Calculated properties

Calculations on NiAs-type MgSe in P6_3/mmc with r2SCAN+rVV10 yield a net moment of 0.0 μB/atom. Calculations on ZnIr2Se4 in C2/m with r²SCAN yield a density of 9.25 g/cm³, an energy above competing phases of 144 meV/atom and a cohesive energy of 4.05 eV/atom. Calculations on TiC/HfO2/SiO2 MOS structure (t_HfO2 = 2.1 nm, t_SiO2 = 0.7 nm) containing 3 oxygen-plane and 4 contact-plane vacancies plus 2 second-plane N with VASP (PBE) yield a threshold voltage of 0.751 V, a log10 of the gate leakage of -8.70 A/cm², a channel charge of 0.0819 10¹²/cm² and an effective work function of 4.96 eV. Calculations on CsSrF3 in R-3c with r²SCAN yield a density of 4.30 g/cm³, an energy above competing phases of 15 meV/atom and a cohesive energy of 4.69 eV/atom. Calculations on Li3B8N9 in Cm with r2SCAN+rVV10 yield a volume of 9 Å³/atom. Calculations on tetragonal CsPb2Cl5 in I4/mcm with r²SCAN yield an energy of formation of -1.6 eV/atom. With r²SCAN, we obtain for KNi2As2 (001) in I4/mmm (different surface termination, without spin polarization) a surface energy of 0.6 J/m2. Calculations on Mg3SbAs in P3m1 with r²SCAN yield a net moment of 0.0 μB/atom.